{"formula": "orthorhombic ordered Ba1.5Sr0.5ZrO4", "sg": "Amm2", "xc": "PBEsol", "remark": "doubtful", "hole mass (harmonic mean over directions) [m_e]": 1.670}
{"formula": "orthorhombic K2NaGaAs2", "sg": "Ibam", "case": "under biaxial strain of -1% in the (001) plane", "xc": "PBEsol", "remark": "doubtful", "mean electronic relative permittivity": 7.776, "long-wavelength refractive index (mean over directions)": 2.789}